When the (111) surface of antifluorite Li₂Se (17.2-Å-thick slab) is calculated with PBEsol+D3, the ionization energy is 4.39 eV. We ran r²SCAN+D3(BJ) on a 2D slab of Mo₄Se₅S₃ (Cm) (layer count 1) and found that its cleavage energy is 0.43 J/m2. We ran PBEsol on Sb replacing As in Rh₂As (Fm-3m) (dopant: Sb, 25%) and found that its density of states within about 0.4 eV of the Fermi level is 0.412 states/eV per atom. We ran AM05 on La₂ScS₃ (Immm) and found that its density of states within about 0.4 eV of the Fermi level is 0.561 states/eV per atom.